First-principles data

OH⁻/N(CH3)4⁺ etching of the Ge-H bond of the GeH2(GeH3)-H cluster (model for Ge) in water, direct reaction with 1 molar preassociated etchant, no adduct formed, 3 added explicit waters, not the lowest path identified | LC-ωPBE-D3(BJ)/SMD//B3LYP-D4 (remark: this method missed its lab check; ωB97M-V's barriers for Ge and SiGe are far above those from measured etch rates) | largest free energy barrier at 25 °C measured from the reactants or any preceding minimum 127.0 kJ/mol
a bilayer of BiTeCl (Cl-Bi-Te from the bottom) on BiTeCl (Te-Bi-Cl from the bottom) with its upper layer shifted 1/6 of the cell's long diagonal from AbC CbA stacking, sites lettered from the bottom, anions in capitals, AbC AcB is at 1/3 | r²SCAN+rVV10 (remark: not checked against measurements) | total energy relative to the AbC AcB stacking 66.27 meV per unit cell | interlayer spacing d (between the facing atomic planes) 3.284 Å | electrostatic potential jump from the vacuum below to the vacuum above -7.4 mV
CH3CH2OH* dissociation into CH3CHOH* + H* on the Rh(111) surface at an acac coverage of 1.9 nm⁻², 1.57 nm² cell, acac: acetylacetonate | RPBE//rev-vdW-DF2 (remark: the reactant is unbound in this method, so this means little) | ETS − EIS, with the adsorbed reactant as initial state 1.03 eV
cubic Sc2O3 (space group Ia-3), W on Sc's site, on the 8a site with 6 O neighbours at a mean 2.12 Å, in the growth that favours it most, with chemical potentials relative to the elements of 0 eV for W and -4.76 eV for Sc | r²SCAN with HSE06 band edges (remark: the defect may not keep this charge in a larger cell; not checked against measurements) | formation energy in the -3 charge state with the Fermi level at the valence band maximum 18.30 eV
a regular Si-Si bond with added N near the interface of SiO2 on Si(001) (model 3), 1.6 Å into the Si from interface 1 | TASK (remark: one site in one model; a metastable level in HSE06; its rebonding leaves an atom further out short of a bond; the same calculation in HSE06 missed its lab check) | (0/-1) charge transition level above the Si VBM 0.60 eV
amorphous Ta2O5 with 4.7 OH per nm², Cl atom (in CH3AlCl; bonded to Al; accepting an H bond from O) of the adsorbed product of the step O-H* + AlMe2Cl → O-AlMeCl* + CH4, coverage 0.79 per nm² | PBEsol ΔSCF on r²SCAN+rVV10 geometries (remark: not checked against measurements; one small patch, and a learned potential made the glass; the surface is metastable, as it has a lower form; the product may have lower forms) | Cl 2p3/2 core-level shift vs. gas-phase dimethylaluminum chloride (Cl bonded to Al) -2.28 eV
a-SiO2 carrying 2.1 trimethylsilyloxy groups and 2.1 OH per square nanometre, surface Si atom (bonded to O and 2 C, and to O of the adsorbate; 1.7 Å below the adsorbate-free surface's top heavy atom) beside reacted atomic O (turned into CH3O (with CH3 from the slab, on Si)), θ = 0.69 nm⁻² | r²SCAN+rVV10 (remark: one small patch, and a learned potential made the glass; the surface is metastable, as it has a lower form; other products may be lower) | d(Si–O) 1.65 Å | shortest Si–C bond length 1.85 Å | max. Si-C bond distance 1.86 Å | d(Si–O_ads) 1.64 Å
amorphous gallium zinc oxide with an atomic Ga:Zn ratio of 1:5, O atom (bonded to 4 Zn; 3.25 Å from the defect) at an O vacancy holding one H (charge -1; as H on metal; the missing O was bonded to 4 Zn; nearest metals Zn at 1.9 Å, Zn at 2.0 Å, Zn at 2.1 Å, Zn at 2.2 Å and Zn at 3.4 Å) | LAK on r²SCAN geometries (remark: such values missed their lab check; a learned potential made the glass; it may ionize in a larger cell; metals trap two of the electrons, and in HSE06 such forms are almost never as stable as charge +1) | ¹⁷O NMR quadrupolar coupling parameter C_Q -1.08 MHz
amorphous gallium zinc oxide with an atomic Ga:Zn ratio of 5:1, O atom (bonded to 2 Ga and 1 Zn; 3.28 Å from the defect) (the lower in coupling of 2 such) at an O vacancy (charge +2; the missing O was bonded to 3 Ga and 1 Zn; nearest metals Ga at 1.9 Å, Ga at 2.3 Å, Zn at 2.5 Å, Ga at 2.8 Å and Ga at 3.0 Å) | r2SCAN meta-GGA (remark: such values missed their lab check; a learned potential made the glass; includes a lasting rearrangement of the glass) | ¹⁷O NMR quadrupolar coupling parameter C_Q 5.08 MHz | quadrupolar asymmetry 0.73
Pt (space group Fm-3m), V on Pt's site at the coherent twin boundary on (111) | r2SCAN meta-GGA | Bader charge of V at the site nearest the fault plane 1.48 e | nearest-neighbor distance of V on the site nearest the fault plane 2.72 Å | net atomic charge of V from Bader analysis, far from the fault 1.48 e | shortest bond length of V in the bulk-like region away from the fault 2.718 Å | relaxation volume far from the fault -2.5 Å3
dissociation of adsorbed CH3I into adsorbed CH3 and I on the Co/Si-terminated CoSi2(110) surface | RPBE//rev-vdW-DF2 (remark: not checked against measurements) | reaction energy E_rxn, non-interacting separate adsorbates -0.96 eV
(0001) β-Si3N4 bearing 6.0 Si-H bonds and 6.0 NH groups per nm², etch step (*N)2(*NH)SiH + HF(g) + H2O(g) → (*N)(*NH)SiHF + *NH + H2O(g) (HF breaking the Si-N back bond (to *N), with H2O as the proton's relay), in-plane cell area of 1.50 nm² | r²SCAN+rVV10 (remark: this method missed its lab check on barriers) | activation energy Ea with respect to the adsorbed reactant state 0.95 eV | energy of the transition state with respect to the infinitely separated reactants -0.10 eV | E(TS) − E(adsorbed products) 0.30 eV